Compound & Space group & System & Theory & Result \\
\hline
wolfram & - & - & GGA-PBE & density of states within about 0.2 eV of the Fermi energy 0.448 states/eV per atom; ⟨vF⟩ 8.329 10⁵ m/s \\
Au3Ag2 & No. 164 & constrained to the Au3In2 lattice & r²SCAN & density of states within about 0.2 eV of the Fermi energy 0.269 states/eV per atom \\